{"formula": "Ba3OS2", "sg": "P-3m1", "xc": "MACE-MPA-0 (machine-learned potential)", "bulk modulus B0 [GPa]": 42}
{"formula": "HgNaSb", "sg": "P4/nmm, no. 129", "xc": "PBEsol", "bulk modulus B0 [GPa]": 30}
{"formula": "AgMgSr", "sg": "P4/nmm, no. 129", "xc": "PBEsol", "bulk modulus B0 [GPa]": 33}
{"formula": "AsIn3PSb", "sg": "P3m1, no. 156", "xc": "PBEsol", "bulk modulus B0 [GPa]": 53}
{"formula": "AgSe2Y", "sg": "P-3m1, no. 164", "xc": "PET-OMAD-S+D3(BJ) (machine-learned potential)", "bulk modulus B0 [GPa]": 70}
{"formula": "Ba2CaRuSe6", "sg": "I4/m, no. 87", "xc": "PBEsol", "bulk modulus B0 [GPa]": 54}
{"formula": "C2GaMgV4", "sg": "P-6m2, no. 187", "xc": "PET-OMAD-S (machine-learned potential)", "bulk modulus B0 [GPa]": 138}
{"formula": "STeTl", "sg": "P1, no. 1", "xc": "PBEsol", "bulk modulus B0 [GPa]": 19}
{"formula": "Al3In3P2Sb4", "sg": "P3m1, no. 156", "xc": "MACE-MPA-0 (machine-learned potential)", "bulk modulus B0 [GPa]": 53}
{"formula": "CoCu10Ni", "sg": "I4/mmm, no. 139", "xc": "PBEsol", "bulk modulus B0 [GPa]": 177}
{"formula": "AuMg2Sc", "sg": "F-43m, no. 216", "xc": "PBEsol", "bulk modulus B0 [GPa]": 74}
{"formula": "Mo2S4Te2W", "sg": "Cm, no. 8", "xc": "rVV10", "bulk modulus B0 [GPa]": 50}
{"formula": "CaCrOS", "sg": "Cmc21", "xc": "PBEsol", "bulk modulus B0 [GPa]": 76}
{"formula": "AsCd2GeP3Si", "sg": "P1, no. 1", "xc": "PET-OMAD-S (machine-learned potential)", "bulk modulus B0 [GPa]": 73}
{"formula": "AuCa2Pd", "sg": "Amm2, no. 38", "xc": "PBEsol", "bulk modulus B0 [GPa]": 54}
{"formula": "Nb3S8Ta", "sg": "C2/m, no. 12", "xc": "HSE06+D3(BJ)", "bulk modulus B0 [GPa]": 60}